Calculated properties

When an H atom (neighbours Ga at 1.57 Å (which has 3 O); nearest O at 2.73 and 2.74 Å) at interstitial H (charge -1; as H on metal; nearest metals Ga at 1.6 Å, Ga at 2.7 Å, Zn at 2.8 Å, Zn at 3.0 Å and Ga at 3.0 Å) in amorphous ternary oxide containing gallium and zinc in a mole ratio of 2 to 1 is calculated with r2SCAN meta-GGA (remark: such values missed their lab check, which had only other elements; a learned potential made the glass; usually not the lowest form at this charge; includes a lasting rearrangement of the glass), the quadrupole coupling C_Q of ²H is 0.070 MHz and the field-gradient asymmetry η is 0.07.